DFT results

Q: What does BEEF-vdW give for Ga<sub>2</sub>Cu<sub>3</sub>Au<sub>3</sub> (Pmmm, orthorhombic)?
A: The formation enthalpy is -0.1 eV per atom.

Task: estimate the r²SCAN+D3(BJ) result for TiMo2S6 (Cm) (-1% biaxial strain in the (100) plane).
Answer: maximum distance from Mo to its first-shell neighbors 2.437 Å and (100) out-of-plane strain 0.855 %

Q: What does MS0 give for Al<sub>6</sub>PtRh<sub>5</sub> (Cmmm, orthorhombic)?
A: The electronic DOS in a window of about ±0.4 eV centered on the Fermi energy is 0.286 states/eV per atom.

Q: What does HSE06 hybrid DFT give for PdNi<sub>5</sub>Ge<sub>3</sub> (Amm2, orthorhombic) (remark: doubtful: it relaxed to a cell whose proportions differ from the given one's by over 8%)?
A: The formation enthalpy is -0.4 eV per atom.